Computed values

* gas-phase reaction Zr(NEt2)(OMe)3 → Zr(NEt2)(OMe)2 + OMe: CCSD(T)//PBE0-D3(BJ) (remark: not checked against measurements) reaction enthalpy for bond cleavage at 298 K 472.6 kJ mol⁻¹
* gas-phase reaction MoO2(acac)2 → MoO2(acac) + acac, acac: acetylacetonato: CCSD(T)//PBE0-D3(BJ) (remark: not checked against measurements) reaction enthalpy for bond cleavage at 298 K 319.5 kJ mol⁻¹
* gas-phase reaction Ta(SiH3)Cl4 → TaCl4 + SiH3: ωB97M-V//PBE0-D3(BJ) (remark: not checked against measurements) reaction enthalpy for bond cleavage at 298 K 179.5 kJ mol⁻¹, reaction free energy at 298 K and 1 bar 134 kJ mol⁻¹, reaction free energy at 500 K and 1 bar 103 kJ mol⁻¹, reaction free energy at 700 K and 1 bar 73 kJ mol⁻¹
* gas-phase reaction MgCl(SMe) → MgCl + SMe: ωB97M-V//PBE0-D3(BJ) (remark: not checked against measurements) reaction enthalpy for bond cleavage at 298 K 311.8 kJ mol⁻¹, reaction free energy at 298 K and 1 bar 272 kJ mol⁻¹, reaction free energy at 500 K and 1 bar 242 kJ mol⁻¹, reaction free energy at 700 K and 1 bar 213 kJ mol⁻¹
* gas-phase reaction Ni(CO)3 → Ni(CO)2 + CO: r2SCAN-D4//PBE0-D3(BJ) (remark: this method missed its lab check) reaction enthalpy for bond cleavage at 298 K 167.1 kJ mol⁻¹
* the gas-phase reaction SnHBr3 → SnBr3 + H: ωB97M(2)//PBE0-D3(BJ) reaction enthalpy for bond cleavage at 298 K 285.0 kJ mol⁻¹
* the gas-phase reaction CuCl(py) → CuCl + pyridine, py: pyridine: PBE0-D3(BJ) (remark: this method missed its lab check) reaction enthalpy for bond cleavage at 298 K 185.3 kJ mol⁻¹, ΔrS(298 K, 1 bar) 151 J/(mol K)
* gas-phase reaction InHMe2 → InMe2 + H: r2SCAN-D4//PBE0-D3(BJ) (remark: not checked against measurements) reaction enthalpy for bond cleavage at 298 K 285.5 kJ mol⁻¹
* gas-phase reaction GeCl3(dmp) → GeCl3 + dmp, dmp: 3-dimethylaminopropyl: PBE0-D3(BJ) (remark: not checked against measurements) reaction enthalpy for bond cleavage at 298 K 319.3 kJ mol⁻¹, ΔrS(298 K, 1 bar) 216 J/(mol K)
* gas-phase reaction Ga(NH2)2(NMe2) → Ga(NH2)2 + NMe2: ωB97M(2)//PBE0-D3(BJ) (remark: not checked against measurements) reaction enthalpy for bond cleavage at 298 K 323.0 kJ mol⁻¹
* the gas-phase reaction Zn(acac)2(PMe3) → Zn(acac)2 + PMe3, acac: acetylacetonato: ωB97M-V//PBE0-D3(BJ) (remark: not checked against measurements) reaction enthalpy for bond cleavage at 298 K 39.7 kJ mol⁻¹, reaction free energy at 298 K and 1 bar 0.0 kJ mol⁻¹, reaction free energy at 500 K and 1 bar -30 kJ mol⁻¹, reaction free energy at 700 K and 1 bar -60 kJ mol⁻¹
* gas-phase reaction MoCp(CO)2(NO) → Mo(CO)2(NO) + Cp: CCSD(T)//PBE0-D3(BJ) (remark: not checked against measurements; a large T1 diagnostic; the program warned about an electronic state) reaction enthalpy for bond cleavage at 298 K 539.3 kJ mol⁻¹
* gas-phase reaction Ga(dmamp) → Ga + dmamp, dmamp: 1-dimethylamino-2-methyl-2-propoxo: CCSD(T)//PBE0-D3(BJ) (remark: not checked against measurements; the program warned about an electronic state) reaction enthalpy for bond cleavage at 298 K 442.6 kJ mol⁻¹
* gas-phase reaction HfMe2 → HfMe + Me: PBE0-D3(BJ) (remark: not checked against measurements; spin-orbit coupling is treated only roughly) reaction enthalpy for bond cleavage at 298 K 302.1 kJ mol⁻¹, ΔrS(298 K, 1 bar) 133 J/(mol K)
* gas-phase reaction IrCp(C2H4)2 → IrCp(C2H4) + C2H4: CCSD(T)//PBE0-D3(BJ) (remark: not checked against measurements) reaction enthalpy for bond cleavage at 298 K 205.8 kJ mol⁻¹
* gas-phase reaction GeMe3(hmds) → GeMe3 + hmds, hmds: bis(trimethylsilyl)amido: CCSD(T)//PBE0-D3(BJ) (remark: not checked against measurements) reaction enthalpy for bond cleavage at 298 K 391.5 kJ mol⁻¹
* gas-phase reaction Zr(vinyl)4 → Zr(vinyl)3 + vinyl: r2SCAN-D4//PBE0-D3(BJ) (remark: not checked against measurements) reaction enthalpy for bond cleavage at 298 K 288.7 kJ mol⁻¹
* gas-phase reaction WO(NEtMe)4 → WO(NEtMe)3 + NEtMe: r2SCAN-D4//PBE0-D3(BJ) (remark: not checked against measurements) reaction enthalpy for bond cleavage at 298 K 237.0 kJ mol⁻¹
* gas-phase reaction SiMe(OH)3 → Si(OH)3 + Me: PBE0-D3(BJ) reaction enthalpy for bond cleavage at 298 K 391.8 kJ mol⁻¹, ΔrS(298 K, 1 bar) 156 J/(mol K)
* gas-phase reaction Li(acnac) → Li + acnac, acnac: 4-methylamino-3-penten-2-onato: PBE0-D3(BJ) (remark: not checked against measurements) reaction enthalpy for bond cleavage at 298 K 419.0 kJ mol⁻¹, ΔrS(298 K, 1 bar) 141 J/(mol K)
* the gas-phase reaction SiMe3(NEtMe) → SiMe3 + NEtMe: CCSD(T)//PBE0-D3(BJ) (remark: not checked against measurements) reaction enthalpy for bond cleavage at 298 K 397.7 kJ mol⁻¹
* gas-phase reaction Ti(OH)3 → Ti(OH)2 + OH: ωB97M-V//PBE0-D3(BJ) (remark: not checked against measurements) reaction enthalpy for bond cleavage at 298 K 490.8 kJ mol⁻¹, reaction free energy at 298 K and 1 bar 451 kJ mol⁻¹, reaction free energy at 500 K and 1 bar 424 kJ mol⁻¹, reaction free energy at 700 K and 1 bar 399 kJ mol⁻¹
* gas-phase reaction Ni(CO)3(SMe2) → Ni(CO)2(SMe2) + CO: PBE0-D3(BJ) (remark: this method missed its lab check) reaction enthalpy for bond cleavage at 298 K 110.4 kJ mol⁻¹, ΔrS(298 K, 1 bar) 151 J/(mol K)
* gas-phase reaction WFCl5 → WFCl4 + Cl: ωB97M-V//PBE0-D3(BJ) reaction enthalpy for bond cleavage at 298 K 194.5 kJ mol⁻¹, reaction free energy at 298 K and 1 bar 150 kJ mol⁻¹, reaction free energy at 500 K and 1 bar 120 kJ mol⁻¹, reaction free energy at 700 K and 1 bar 89 kJ mol⁻¹
* the gas-phase reaction Ca(C5Me5)2 → Ca(C5Me5) + C5Me5: PBE0-D3(BJ) (remark: not checked against measurements) reaction enthalpy for bond cleavage at 298 K 334.4 kJ mol⁻¹, ΔrS(298 K, 1 bar) 206 J/(mol K)
* gas-phase reaction ScCl2(NMe2) → ScCl2 + NMe2: r2SCAN-D4//PBE0-D3(BJ) (remark: not checked against measurements) reaction enthalpy for bond cleavage at 298 K 361.0 kJ mol⁻¹
* gas-phase reaction Ir(dmamp)3 → Ir(dmamp)2 + dmamp, dmamp: 1-dimethylamino-2-methyl-2-propoxo: r2SCAN-D4//PBE0-D3(BJ) (remark: not checked against measurements; the functionals disagree widely) reaction enthalpy for bond cleavage at 298 K 167.5 kJ mol⁻¹
* gas-phase reaction Sc(SiH3)3 → Sc(SiH3)2 + SiH3: ωB97M-V//PBE0-D3(BJ) (remark: not checked against measurements) reaction enthalpy for bond cleavage at 298 K 206.0 kJ mol⁻¹, reaction free energy at 298 K and 1 bar 168 kJ mol⁻¹, reaction free energy at 500 K and 1 bar 139 kJ mol⁻¹, reaction free energy at 700 K and 1 bar 112 kJ mol⁻¹
* gas-phase reaction AlF3(py) → AlF3 + pyridine, py: pyridine: CCSD(T)//PBE0-D3(BJ) reaction enthalpy for bond cleavage at 298 K 177.5 kJ mol⁻¹
* gas-phase reaction Ir(allyl)(C2H4)2 → Ir(C2H4)2 + allyl: ωB97M(2)//PBE0-D3(BJ) (remark: not checked against measurements; far from the other functionals) reaction enthalpy for bond cleavage at 298 K 299.4 kJ mol⁻¹
* the gas-phase reaction Lu(OH)3 → Lu(OH)2 + OH: CCSD(T)//PBE0-D3(BJ) (remark: not checked against measurements) reaction enthalpy for bond cleavage at 298 K 499.2 kJ mol⁻¹
* gas-phase reaction AlMe2Cl(OMe2) → AlMe2Cl + Me2O: ωB97M(2)//PBE0-D3(BJ) (remark: this method missed its lab check) reaction enthalpy for bond cleavage at 298 K 100.6 kJ mol⁻¹